First-principles data

formula, system, functional, remark, stable charge state q for all Fermi levels in the gap of the MoS2 monolayer [e]
S on O's site near the interface of amorphous SiO2 on monolayer MoS2, "7.0 Å into the amorphous SiO2 from interface 2, at a site bonded to 2 Si", TASK, one site in one model; shallow levels aren't counted, 0.00
dangling bond on twofold Hf-coordinated O with H added near the interface between amorphous HfO2 and a MoS2 monolayer, "d_int = 1.4 Å (in a-HfO2, from interface #2)", HISS, one site in one model; shallow levels aren't counted; a lower structure may be missing, 0.00